DFT results

At the r²SCAN+rVV10 level, isolated In_ad on Cl:Si(100)-(2×1) (one Si–Cl bond per dimer atom) (remark: may depend on the cell and k-mesh) shows a d_min(adatom–Cl) at the saddle point of the lowest-energy hopping path of 2.76 Å, a height above the topmost atom of the clean surface at the saddle point of the lowest-barrier hop of 1.89 Å, a Bader charge at the saddle point of the lowest-barrier hop of 0.78 e and an absolute value of the Hirshfeld-projected spin moment on the adatom, easiest-hop TS of 0.00 μ_B.